Computed values

Calculations on MnCo3PtNi3 in P-4m2, tetragonal with vdW-DF-cx yield a magnetic moment of 1.1 μB per atom.
With PBE+U, we obtain for CsK2Co2F9 in P6_3/mmc, hexagonal a magnetic moment of 0.6 μB per atom.